DFT results

HSE06@PBE run on germanium(IV) nitride (Ge₃N₄) [I4̄3d], -0.75% biaxial strain parallel to (110) finished: calculated smallest valence-to-conduction band gap at the same k-point = 3.121 eV
HSE06@PBE run on zinc metasilicate (ZnSiO₃) [Ibam], ε = +1% along [010], all other strain components zero finished: calculated band gap Eg = 5.38 eV
SevenNet-0 (machine-learned potential) run on Li2 Nb1 O6 Ta1 [R3̄] finished: bulk modulus B = 126 GPa
PET-OMat-S (machine-learned potential) run on C4 Nb1 Ta1 W2 [P2/m] (remark: without LO-TO splitting) finished: highest Γ-point phonon frequency = 666 cm^-1